Computed values

r2SCAN+rVV10 gives a shorted capacitor of wurtzite Al0.67Sc0.33N (0001) on Pt(111) and under W-ended WN(0001) (8 cation planes thick, ordered alloy with zigzag chains of the rarer cation, fcc Pt and NiAs-type WN strained to fit the film, abrupt single-domain model, polarized away from the top interface, planes counted from the interface that the polarization points away from) (remark: not checked against measurements) a mean cation Bader charge in cation plane 1 of 2.17 e, a mean cation Bader charge in cation plane 2 of 2.23 e, a mean cation Bader charge in cation plane 3 of 2.23 e, a mean cation Bader charge in cation plane 4 of 2.22 e, a mean cation Bader charge in cation plane 5 of 2.22 e and a mean cation Bader charge in cation plane 6 of 2.23 e.

LAK + Landauer transport gives Ta substituting for Cu at the Σ5 (310)[001] symmetric tilt grain boundary in θ-CuAl2 (1.1 solute atoms per nm²) (remark: the same calculation in r2SCAN missed its lab check on pure metals' clean boundaries; may include another fault beside the boundary; a lower, rearranged form isn't counted; may not be converged) a specific resistance added to the clean boundary's of 0.287 fΩ m², a specific resistance of 0.811 fΩ m², a mean electron reflection probability of 42.4 % and a Landauer conductance per area of 0.5233 ×10¹⁵ S/m².

PBEsol (partly with r2SCAN force constants) + T-matrix and Boltzmann transport predicts that Hf on Mg's site in MgO [Fm-3m] (charge +1, 1 unpaired electron, no free-carrier scattering, 1e20 defects/cm³, 300 K, relaxation-time approximation) (remark: the same calculation in r2SCAN missed its lab check on dopants that give free carriers; the defect's scattering is probably a little low; leaves out scattering by the defect's spin or reorientation; the force constants are rough; sensitive to a small gap between the defect's levels) has a phonon frequency (below which 50% of the heat is carried) of 7.3 THz and a phonon mean free path (below which 50% of the heat is carried) of 14 nm.

PBEsol on r2SCAN geometries gives an additional magnesium atom in the amorphous Zn2SiO4 matrix (charge +2, Fermi level at the gap centre, ⟨lowest-energy site⟩ averaged over the simulation cells) (remark: not checked against measurements; a learned potential made the glass) a solution energy (against bulk Mg) of -4.11 eV and a solution energy (against a free Mg atom) of -5.83 eV.